First-principles data

At the DD-PBE0 on HSE06 geometries level, a Ca dopant on a Ga site neighboring an In dopant on a Ga site in wurtzite GaN (space group P6_3mc) (charge 0, spin 1/2, about C1 symmetry, nucleus: Ga with 4 N at 1.92 to 1.98 Å, 1.98 Å from the atom with the most spin) (remark: the isotropic part lacks core polarization) shows a gallium-69 contact hyperfine constant of -79.1 MHz and an axial hyperfine coupling constant b of ⁶⁹Ga (with A∥ = a + 2b) of -1.98 MHz.